Computed values

trigonal C6H18Cl2N18O4Zn [P3, trigonal] by r2SCAN + SOC => hole-band spin splitting 0.00 meV, spin-orbit-induced spin splitting in the conduction band 0.00 meV
monoclinic HgAg2GeS4 [Pc, monoclinic] by DFT-HSE06 => calculated band gap Eg 1.54 eV
rhombohedral Zn3Ni2Ti2 [R-3m, rhombohedral] by DFT-r2SCAN => orbital-resolved DOS at EF for Ti 3d (eV⁻¹ per Ti atom) 0.72, orbital-resolved DOS at EF for Ni 3d (eV⁻¹ per Ni atom) 0.16, orbital-resolved DOS at EF for Zn 3d (eV⁻¹ per Zn atom) 0.011
tetragonal In2Zn2Y [I4/mmm, tetragonal] by DFT-r2SCAN => calculated band gap Eg 0.00 eV
triclinic Mn8Ca5Sr3O21 [P1, triclinic] by r2SCAN+U => heat of formation -2.53 eV per atom
monoclinic CoSbSe [P2/m, monoclinic] by DFT-r2SCAN => density of states at the Fermi level with spin-orbit coupling 0.44 per eV per atom
tetragonal RhW2B2 [P4/mbm, tetragonal] by DFT-r2SCAN => orbital-resolved DOS at EF for W 5d (eV⁻¹ per W atom) 0.56, orbital-resolved DOS at EF for Rh 4d (eV⁻¹ per Rh atom) 0.39, orbital-resolved DOS at EF for B 2p (eV⁻¹ per B atom) 0.041
Gd2(CO3)3 [I213] by DFT-r2SCAN => NN C–O separation 1.28 Å, NN Gd–O separation 2.39 Å
monoclinic CrAlIn2S6 [C2/c, monoclinic] by DFT-r2SCAN => hull distance 62 meV/atom, cohesive energy 3.86 eV per atom, density ρ 3.98 g/cm3
orthorhombic PtPdMg2 [Cmmm, orthorhombic] by DFT-r2SCAN => stiffness matrix element C11 191 GPa, stiffness matrix element C12 109 GPa, stiffness matrix element C13 65.2 GPa, stiffness matrix element C22 146 GPa, stiffness matrix element C23 98.1 GPa, stiffness matrix element C33 213 GPa
monoclinic Sn5In6 [C2/m, monoclinic] by DFT-r2SCAN => imaginary part of the dielectric constant due to interband transitions at 3 eV 8.3, imaginary part of the dielectric constant due to interband transitions at 5 eV 2.1
Li5NCl2 [R-3m] by DFT-r2SCAN => rate of change of the band gap with pressure -21.3 meV/GPa, calculated derivative of the band gap with respect to ln V 0.85 eV, calculated change in the smallest direct energy gap per unit volumetric strain -3.77 eV, hydrostatic bulk modulus 40.1 GPa